When molybdenum at the coincidence-lattice interface of iridium (111) with the tantalum-terminated (0001) face of WC-type TaN (1 solute per 1.02 nm², 16:13 surface unit cell match, twist angle 13.9°, TaN strain 2.7% and 2.7%) is calculated with r2SCAN (remark: not checked against measurements; an idealized interface, with no sites tried inside the TaN; the host has moments that may be an artifact; the conductor would break within itself first), the ΔE_seg (free surface) for a solute moving from a bulk Ir substitutional site onto the TaN fracture surface, negative if bound is 1.91 eV.
We ran G0W0@ωB97X-D3(BJ)//ωB97X-D3(BJ) on gaseous HfCpBr3 (name: tribromo(cyclopentadienyl)hafnium) (remark: not checked against measurements) and found that its negative of the energy of occupied level 7 relative to vacuum, counted from the highest, degenerate levels grouped is 12.1 eV, its negative of the energy of occupied level 8 relative to vacuum, counted from the highest, degenerate levels grouped is 14.1 eV, its negative of the energy of occupied level 9 relative to vacuum, counted from the highest, degenerate levels grouped is 14.6 eV, its negative of the energy of occupied level 10 relative to vacuum, counted from the highest, degenerate levels grouped is 14.8 eV, its negative of the energy of occupied level 11 relative to vacuum, counted from the highest, degenerate levels grouped is 18.5 eV and its negative of the energy of occupied level 12 relative to vacuum, counted from the highest, degenerate levels grouped is 19.0 eV.
When a C atom (bonded to 1 P at 1.80 Å and 3 Si at 1.90 to 1.96 Å; bonded to the added P; 1.3 Å into the 4H-SiC from the interface at the Si face (0001) of 4H-SiC) at a C dangling bond (backed by three C, a C on a Si site of the top layer) with P in place of the C (charge +1; spin moment 1 μB; 0.8 Å into the 4H-SiC from the interface at the Si face (0001) of 4H-SiC) in a stack of polar-face SiO2/4H-SiC interface model 4 is calculated with HSE06 ΔSCF (remark: atoms' shifts narrowly missed their lab check; one small model of the interface; the mean of any spin-split line), the C 1s XPS chemical shift from the mean binding energy in the defect-free 4H-SiC interior is 1.46 eV.
When a Hf atom (bonded to 4 Cl, and to As of the surface) of intact adsorbed HfCl4 on bare In0.5Ga0.5As(110) (coverage 0.69 per nm²) is calculated with r2SCAN ΔSCF on r2SCAN+rVV10 geometries (remark: not checked against measurements; the alloy is an ordered stand-in; less sure, as electrons probably drifted into a level that the hole pulls down; less sure for a transition metal in a compound), the Hf 4f7/2 core-level shift with respect to Hf bound to 4 Cl atoms in gaseous HfCl4 is -2.38 eV and the final-state contribution to the Hf 4f7/2 core-level shift relative to Hf bonded to 4 Cl in gas-phase HfCl4 is -2.24 eV.
When boron ingress at the (10-11) face of ruthenium (from the most stable adsorbed state of B to its most stable absorbed state at depth ≤ 2.15 Å, at 1.5 atoms/nm²) is calculated with rev-vdW-DF2 (remark: not checked against measurements), the overall barrier height excluding zero-point energy is 1.86 eV, the zero-point vibrational energy (ZPVE) correction to the barrier height is -0.03 eV and the attempt frequency at 300 °C is 1e+13 s⁻¹.
When a Zn atom (bonded to 5 O; to 4 O without the defect; 3.67 Å from the defect) at interstitial H (charge -1; as H on metal; nearest metals Zn at 1.6 Å, Zn at 1.7 Å, Zn at 2.7 Å, Zn at 2.9 Å and Zn at 3.0 Å) in amorphous Ga-Zn-O with Ga:Zn = 1:5 is calculated with HSE06 on r2SCAN geometries (remark: such values missed their lab check; a learned potential made the glass; usually not the lowest form at this charge; includes a lasting rearrangement of the glass; the sign means little, as η is near 1), the ⁶⁷Zn NQCC (C_Q) is 15.9 MHz.
We ran HSE06 on V_O near the a-ZrO2/a-SiO2 interface (3-coordinated site (all Zr) in amorphous ZrO2, 5.7 Å away from interface 2) (remark: one site in one model) and found that its total spin moment in charge state 0 is 0.00 Bohr magnetons and its smallest Zr-Zr interatomic distance across the vacant site (charge state 0) is 3.18 Å.
We ran rev-vdW-DF2 + harmonic transition-state theory on outward diffusive transport of O at the mixed Al–Ir termination of IrAl(110) (3 O adatoms per cell (5.9 nm⁻²), the most weakly bound one resurfacing from its preferred site at most 2.15 Å deep to its preferred surface site while the rest remain adsorbed) (remark: not checked against measurements; metastable, as a structure with another adatom moved lies lower; rough, as the saddle is mainly a motion of other atoms; the saddle leads to a state with another adatom moved) and found that its log₁₀(k/s⁻¹) at 200 °C is 11.7, its log₁₀(k/s⁻¹) at 300 °C is 11.9 and its log₁₀(k/s⁻¹) at 400 °C is 12.1.